First-principles data

Task: estimate the r²SCAN result for PdTaNbS₄Se₂ in Cm (remark: doubtful: it includes the strain energy of another functional's geometry).
Answer: mixing enthalpy with respect to C2/m PdTa₂S₄Se₂ and C2/m PdNb₂S₄Se₂ -0.135 meV atom⁻¹